* UPt2Sn in P6_3/mmc, hexagonal, (11-20) surface, slab thickness = 4.1 Å: GGA-PBEsol net moment 0.55 μB/atom
* Zr6FeCo5 in Cmmm, orthorhombic: r²SCAN net moment 0.44 μB/atom
* CsFeI3 in C2/m: GGA-PBEsol net moment 0.80 μB/atom
* TiWCrCo5 in Amm2: r²SCAN (remark: doubtful) net moment 0.26 μB/atom